## Zn₄Mg₂S₅Se [Cm], neutral missing sulfur atom (site 1 of 5), relative to the pure elements, supercell of 36 atoms
r2SCAN+D3(BJ) results
formation energy E_f: 4.4 eV

## In₂AgSc₃ [P4/mmm]
GGA-PBEsol results
remark: without LO-TO splitting
highest Γ-point phonon frequency: 208 1/cm

## NbBaP₂O₈ [C2/m]
vdW-DF-cx results
remark: doubtful: the average over energy may be far from the value at the Fermi level itself, and can even change the other way
electronic density of states near the Fermi level (within about 0.4 eV): 0.524 states/eV per atom

## B3AlNAs2P [Amm2]
HSE results
formation energy: -0.3 eV per atom